Simulation summary

Compound & Symmetry & Theory & Electronic DOS in a window of about ±0.2 eV centered on the Fermi energy [states/eV per atom] \\
\hline
Ti3Ir2NiGa2Al & Amm2 & DFT-r2SCAN & 0.210 \\
KGeO & I4/mmm & MVS & 0.300 \\